Simulation summary

Calculations on the (101) facet of diiron boride [I4/mcm, #140] (6.4 Å film) with SevenNet-0 (machine-learned potential) yield a surface energy of 2.7 J/m². Calculations on a (110) film of cobalt disilicide (about 9 Å thick, with V for the outermost Si) with DFT-PBEsol yield a density of states within about 0.2 eV of the Fermi level of 0.750 states/eV per atom. Calculations on the (10$\bar{1}$0) facet of Cd$_3$Zn$_3$TeS$_2$Se$_3$ [P31m, #157] (12.6 Å film) with DFT-PBE yield an electron affinity of 4.2 eV. Calculations on Ba2Sr4PbSnO2 [P-4m2] with SevenNet-0+D3(BJ) (machine-learned potential) yield a volume of 29 Å³ per atom.